First-principles data

With r2SCAN meta-GGA, we obtain for Co4NiPt5 (P4/mmm) an enthalpy of formation of -0.1 eV/atom.
With r2SCAN meta-GGA, we obtain for Y2Mo3Ge4 (P2_1/c) an enthalpy of formation of -0.6 eV/atom.